First-principles data

| compound | symmetry | theory | N(E) within ~0.4 eV of EF [states/eV per atom] |
|---|---|---|---|
| Sn2Se3 | C2/m, No. 12 | BEEF-vdW | 0.522 |